{"formula": "Ni3 Sb2 Te2", "sg": "Cm", "xc": "DFT (r2SCAN)", "elastic constant C11 [GPa]": 131, "elastic constant C12 [GPa]": 50.7, "elastic constant C13 [GPa]": 48.0, "elastic constant C22 [GPa]": 165, "elastic constant C23 [GPa]": 64.7, "elastic constant C33 [GPa]": 136}
{"formula": "Cs1 I3 V1", "sg": "P6_3/mmc", "xc": "r2SCAN+U+rVV10", "elastic constant C11 [GPa]": 32.1, "elastic constant C12 [GPa]": 10.1, "elastic constant C13 [GPa]": 7.0, "elastic constant C33 [GPa]": 35.7, "elastic constant C44 [GPa]": 2.5}
{"formula": "RbMgRhF6", "sg": "Imma", "xc": "DFT (r2SCAN)", "elastic constant C44 [GPa]": 40.6, "elastic constant C55 [GPa]": 27.2, "elastic constant C66 [GPa]": 29.6}
{"formula": "Rh2 Sc1 Si2", "sg": "I4/mmm", "xc": "DFT (r2SCAN)", "elastic constant C11 [GPa]": 283, "elastic constant C12 [GPa]": 141, "elastic constant C13 [GPa]": 108, "elastic constant C33 [GPa]": 308, "elastic constant C44 [GPa]": 74.7, "elastic constant C66 [GPa]": 133}
{"formula": "Cu4 Fe1 Pd5", "sg": "P4/mmm", "xc": "DFT (r2SCAN)", "elastic constant C11 [GPa]": 193, "elastic constant C12 [GPa]": 170, "elastic constant C13 [GPa]": 161, "elastic constant C33 [GPa]": 208, "elastic constant C44 [GPa]": 101, "elastic constant C66 [GPa]": 106}
{"formula": "H1 Pd3 Tl1", "sg": "Pm-3m", "xc": "DFT (r2SCAN)", "elastic constant C11 [GPa]": 195, "elastic constant C12 [GPa]": 129, "elastic constant C44 [GPa]": 67.8}
{"formula": "B2 Co1 Fe1 La1", "sg": "I-4m2", "xc": "DFT (r2SCAN)", "elastic constant C11 [GPa]": 316, "elastic constant C12 [GPa]": 74.8, "elastic constant C13 [GPa]": 77.8, "elastic constant C33 [GPa]": 202, "elastic constant C44 [GPa]": 48.0, "elastic constant C66 [GPa]": 121}
{"formula": "fergusonite LuNbO4", "sg": "C2/c", "xc": "DFT (r2SCAN)", "elastic constant C44 [GPa]": 52.9, "elastic constant C55 [GPa]": 95.5, "elastic constant C66 [GPa]": 56.8, "elastic constant C15 [GPa]": 24.2, "elastic constant C25 [GPa]": -5.0, "elastic constant C35 [GPa]": -26.4}